When CdHg2ZnTe4 (I-4) (-1.6% biaxial strain in the (001) plane) is calculated with SOGGA (remark: doubtful: the gap is so narrow that the bands may be crossed or inverted), the calculated smallest direct gap is 0.062 eV. When Be3HgS4 (P-43m) is calculated with PBE0, the wavenumber of the lowest-lying optical phonon at the Brillouin zone centre (negative if imaginary) is 91.26 cm-1. We ran PBEsol on YMnPdGe$_{2}$ (I-4m2) and found that its DOS within ~0.2 eV of E$_{F}$ is 0.624 states/eV per atom, its spin polarisation near the Fermi level is -17.93 % and its maximum local spin moment is 3.179 μ_B. We ran GAM on Ti$_{2}$Nb$_{4}$Ni$_{9}$ (P-1) and found that its calculated E$_{g}$ is 0.00 eV. When BaSrZr2O6 (Fm-3m) is calculated with PET-OMAD-S (machine-learned potential) (remark: doubtful: the cells may differ in a second way, such as a distortion that only some of them made, so their differences needn't come from the stated change), the energy per atom referenced to the Amm2 atomic arrangement is 3.506 meV atom⁻¹. We ran PBEsol on triclinic magnesium pyrovanadate (biaxially strained by +3% in the (001) plane) and found that its strain energy E$_{s}$ is 9.295 meV atom⁻¹ and its average in-plane normal stress (+ tensile, − compressive) is 3.637 GPa. When KBaP (F-43m) is calculated with CAM-B3LYP, the Poisson's ratio from the Hill-averaged bulk and shear moduli is 0.279, the polycrystalline longitudinal sound velocity is 3.848 km s⁻¹, the transverse elastic wave velocity in the polycrystal is 2.131 km s⁻¹ and the θ$_{D}$^el is 211.0 K. We ran r2SCAN on Sc$_{2}$Al$_{3}$SiGe (P-1) (biaxially strained by +3% in the (001) plane) and found that its DOS within ~0.4 eV of E$_{F}$ is 0.302 states/eV per atom, its strain energy E$_{s}$ is 19.21 meV atom⁻¹ and its average in-plane normal stress (+ tensile, − compressive) is 5.441 GPa. When PbMg$_{4}$SSe$_{4}$ (R3m) (lattice fixed to that of PbCd$_{4}$SSe$_{4}$) is calculated with GW (G0W0@PBEsol), the calculated smallest direct gap is 2.256 eV. We ran r²SCAN+D3(BJ) on indium monoselenide (C2/m) ((100) in-plane biaxial strain of -1.5%, no out-of-plane cell relaxation) (remark: doubtful: it relaxed to a cell whose proportions differ from the given one's by over 8%) and found that its CBM effective mass is 0.26 m₀. In the lab, unstrained InSe (phase not stated) shows an electron mass of 0.143 m_e. When Sn$_{9}$C$_{7}$ (P3m1) is calculated with HSE06, the DOS within ~0.4 eV of E$_{F}$ is 0.204 states/eV per atom. When FeSi-type RhSn (P = 3 GPa) is calculated with r2SCAN, the cell length a is 5.130 Å, the density ρ is 10.90 g cm⁻³, the mean NN distance is 2.688 Å, the shortest Sn–neighbor distance in the first coordination shell is 2.688 Å, the first-shell Sn bond distance (max.) is 3.181 Å and the dilatation ΔV/V is -1.743 %. As measured, RhSn (FeSi type (B20), P213) at ambient pressure has a = 5.132 Å. We ran PBEsol on Mn$_{6}$C$_{2}$O (P-42$_{1}$m) and found that its wavenumber of the lowest-lying optical phonon at the Brillouin zone centre (negative if imaginary) is -74.77 cm-1. We ran PBEsol on Ag4CuAuTa2Te8 (I-4m2) and found that its enthalpy of formation is -0.18 eV atom⁻¹. We ran MACE-MPA-0 (machine-learned potential) on TaNi$_{3}$Si$_{5}$ (Imm2) and found that its incompressibility is 168 GPa. We ran HSE06+SOC on neptunium tribromide (P6$_{3}$/m) and found that its net magnetization is 0.92 μB/atom. We ran vdW-DF-cx on GeSe (P63/mmc) (at 1 GPa) and found that its DOS within ~0.2 eV of E$_{F}$ is 0.130 states/eV per atom. We ran WC on Pd$_{3}$Te$_{8}$ (R-3) and found that its DOS within ~0.4 eV of E$_{F}$ is 0.533 states/eV per atom. We ran r2SCAN on Ti$_{2}$GeN (P6$_{3}$/mmc) ([0001], [1-100] shear strain component = +4.5%) and found that its DOS within ~0.2 eV of E$_{F}$ is 0.504 states/eV per atom, its strain energy E$_{s}$ is 10.47 meV atom⁻¹ and its shear stress is 5.799 GPa. When UFeGa$_{5}$ (I4/mmm) is calculated with PBEsol, the DOS within ~0.4 eV of E$_{F}$ is 0.935 states/eV per atom and the maximum local spin moment is 1.498 μ_B. We ran r2SCAN on BeCdSeTe (P-4m2) and found that its enthalpy of formation is -0.59 eV atom⁻¹. We ran PBEsol on PbGeTe$_{6}$ (P4/mmm) (biaxially strained by +1.6% in the (110) plane) and found that its DOS within ~0.2 eV of E$_{F}$ is 0.398 states/eV per atom and its average in-plane normal stress (+ tensile, − compressive) is 0.889 GPa. When CsTl$_{2}$OCl (P4/mbm) is calculated with HSE06, the DOS within ~0.4 eV of E$_{F}$ is 0.070 states/eV per atom. We ran r²SCAN+D3(BJ) on NbMo$_{2}$S$_{3}$Se$_{3}$ (P3m1) and found that its volume per atom is 19.5 Å^3/atom. We ran MACE-MPA-0 (machine-learned potential) on LaP2 (Fm-3m) and found that its wavenumber of the lowest-lying optical phonon at the Brillouin zone centre (negative if imaginary) is 149.8 cm-1. We ran HLE17 on Ag4TeF2 (I4/mmm) and found that its CBM effective mass is 0.41 m₀. When ReNi$_{4}$Pd$_{2}$Zn (P-4m2) is calculated with HSE06, the DOS within ~0.2 eV of E$_{F}$ is 0.379 states/eV per atom. When HfNbPtS$_{6}$ (P3m1) (+2% [11-20] uniaxial strain) is calculated with r²SCAN+D3(BJ), the calculated E$_{g}$ is 0.00 eV. When V$_{11}$Co (Immm) is calculated with r2SCAN, the cell length a is 4.242 Å, the unit-cell parameter b is 5.921 Å, the unit-cell edge length c is 12.31 Å, the density ρ is 6.652 g cm⁻³ and the mean NN distance is 2.516 Å. When Sr$_{4}$MgSe$_{5}$ (I4/mmm) is calculated with TPSS (remark: doubtful: it includes the strain energy of another functional's geometry), the enthalpy of formation is -1.96 eV atom⁻¹. We ran MACE-MPA-0 (machine-learned potential) on ZrSn$_{2}$O$_{6}$ (P-31m) and found that its C44 is 121.7 GPa, its Poisson's ratio from the Hill-averaged bulk and shear moduli is 0.287, its polycrystalline longitudinal sound velocity is 6.948 km s⁻¹, its transverse elastic wave velocity in the polycrystal is 3.797 km s⁻¹ and its θ$_{D}$^el is 540.1 K. When InGaAlN$_{3}$ (P3m1) is calculated with PBEsol, the θ$_{D}$^el is 547.2 K.